Simulation summary

transition-state theory on r2SCAN+rVV10 predicts that diethylzinc adsorbed on a full inhibitor layer of butanethiol (bound by BuSH + OH* → C4H9S* + H2O; 3.3 per nm²), less one molecule per cell, on amorphous HfO2 with 6.7 OH per 100 Å² of surface (supercell area of 1.19 nm²) (remark: not checked against measurements; one patch of a glass that a learned potential made; with estimated vibrations) has a Arrhenius activation energy of molecular desorption (250 °C) of 0.65 eV, a log10 of the prefactor of molecular desorption in s⁻¹ (250 °C) of 17.0, a log10 of the rate constant of molecular desorption in s⁻¹ (150 °C) of 9.2, a log10 of the rate constant of molecular desorption in s⁻¹ (250 °C) of 10.7 and a log10 of the rate constant of molecular desorption in s⁻¹ (350 °C) of 11.7.
transition-state theory on rev-vdW-DF2//r2SCAN+rVV10 predicts that triisobutylaluminium adsorbed on a full inhibitor layer of aniline (bound by aniline → C6H6N* + ½ H2; 2.7 per nm²) on bare W(110) (1.48 nm² cell) (remark: not checked against measurements; with estimated vibrations) has a Arrhenius activation energy of molecular desorption (250 °C) of 1.27 eV, a log10 of the rate constant of molecular desorption in s⁻¹ (150 °C) of 5.5, a log10 of the rate constant of molecular desorption in s⁻¹ (250 °C) of 8.5 and a log10 of the rate constant of molecular desorption in s⁻¹ (350 °C) of 10.4.
transition-state theory on ωB97M-V//r2SCAN+rVV10 gives bis(hexafluoroacetylacetonato)copper adsorbed on amorphous SiO2 with 4.1 OH per 100 Å² of surface (supercell area of 2.90 nm²) (remark: not checked against measurements; one patch of a glass that a learned potential made; the slab has a lower form) a Arrhenius activation energy of molecular desorption (250 °C) of 1.33 eV, a log10 of the rate constant of molecular desorption in s⁻¹ (150 °C) of 2.7, a log10 of the rate constant of molecular desorption in s⁻¹ (250 °C) of 5.8, a log10 of the rate constant of molecular desorption in s⁻¹ (350 °C) of 7.8 and a log10 of the rate constant of molecular desorption in s⁻¹ (450 °C) of 9.3.
transition-state theory on optB88-vdW//r2SCAN+rVV10 gives TiI4 adsorbed on a full inhibitor layer of butanethiol (bound by BuSH → C4H9S* + ½ H2; 5.7 per nm²) on bare Ru(0001) (1.57 nm² cell) (remark: not checked against measurements; with estimated vibrations) a Arrhenius activation energy of molecular desorption (400 °C) of 0.76 eV, a log10 of the rate constant of molecular desorption in s⁻¹ (250 °C) of 10.0, a log10 of the rate constant of molecular desorption in s⁻¹ (400 °C) of 11.7 and a log10 of the rate constant of molecular desorption in s⁻¹ (550 °C) of 12.7.